{"compound": "neutral Ar atom interacting with a neutral Ag atom in vacuum", "system": "lowest electronic state found, relative to the separate atoms", "method": "scalar-relativistic MP2", "remark": "not checked against measurements", "interaction energy (0.3 Å apart) [eV]": 5959.4, "interaction energy (0.35 Å apart) [eV]": 4082.4, "interaction energy (0.4 Å apart) [eV]": 2848.8, "interaction energy (0.45 Å apart) [eV]": 2055.5, "interaction energy (0.5 Å apart) [eV]": 1522.6, "interaction energy (0.6 Å apart) [eV]": 890.0}
{"compound": "neutral V atom interacting with a neutral Tc atom in vacuum", "system": "lowest electronic state found, relative to the separate atoms", "method": "scalar-relativistic MP2", "remark": "not checked against measurements", "interaction energy (0.7 Å apart) [eV]": 522.1, "interaction energy (0.8 Å apart) [eV]": 287.9, "interaction energy (0.9 Å apart) [eV]": 161.3, "interaction energy (1 Å apart) [eV]": 90.47, "interaction energy (1.1 Å apart) [eV]": 48.76}
{"compound": "an isolated pair of neutral Rb and Pt atoms", "system": "lowest electronic state found, relative to the separate atoms", "method": "scalar-relativistic PBE0", "remark": "not checked against measurements; lacks spin-orbit coupling, which matters here", "interaction energy (1.8 Å apart) [eV]": 3.715, "interaction energy (2 Å apart) [eV]": 0.054, "interaction energy (2.2 Å apart) [eV]": -1.279}
{"compound": "neutral S atom interacting with a neutral Lu atom in vacuum", "system": "lowest electronic state found, relative to the separate atoms", "method": "scalar-relativistic r2SCAN", "remark": "not checked against measurements", "interaction energy (0.6 Å apart) [eV]": 856.6, "interaction energy (0.7 Å apart) [eV]": 500.9, "interaction energy (0.8 Å apart) [eV]": 308.9, "interaction energy (0.9 Å apart) [eV]": 192.9, "interaction energy (1 Å apart) [eV]": 120.5, "interaction energy (1.1 Å apart) [eV]": 76.20}